Computed values

crystal, space group, system, theory, E_vac − E_CBM [eV]
CsCu2Br3 (1 3 1), Cmcm, "terminated by Cu over Br, from the bulk band edges", HSE06 hybrid DFT, 2.56
Ag2PdO2 (0 1 1), Immm, "terminated by Ag over O, from the bulk band edges", r2SCAN meta-GGA, 5.21
Fe2(SeO3)3 (11-22), P63/m, "terminated by O (out of SeO) over 2 O (out of 3 O), SeO, 2 Fe (out of Fe2SeO), SeO (out of Fe2SeO), O (out of 3 O), Se (out of SeO) and O, from the bulk band edges", r2SCAN+U, 4.24
BeGeAsP (0 1 0), Cc, "terminated by GeAs over BeP, from the bulk band edges", r2SCAN meta-GGA, 4.32
MgMnGe2O6, C2/c, "(010) surface, ending in MgO2 over MnGe2O2, from the bulk band edges", r2SCAN+U, 3.86
BaGaAlSe4, P4/nbm, "(110) surface, ending in half a plane of Ba over Se, from the bulk band edges", HSE06 hybrid DFT, 1.68
Ba2LaTaO6, P21/c, "(001) surface, ending in 2 O over LaTa, from the bulk band edges", r2SCAN meta-GGA, 1.14
rock-salt MgSe (3 1 1), -, "terminated by a half-occupied layer of Se over Mg, from the bulk band edges", HSE06 hybrid DFT, 3.65